Simulation summary

Sr4Mn7As6Se2 (space group Cm) by r²SCAN+rVV10 → formation energy -1.02 eV/atom
NiMnF6 (space group Fm-3m) by DFT-HSE06 → calculated E_g (direct) 4.39 eV, density 3.48 g cm⁻³
Li2BaSrH6 (space group P4/mmm) by DFT-r2SCAN → formation energy -0.61 eV/atom
melilite-type Na2LiBe2F7 by DFT-r2SCAN → density 2.49 g cm⁻³, ΔE vs. competing phases 4 meV per atom, atomization energy per atom 4.77 eV/atom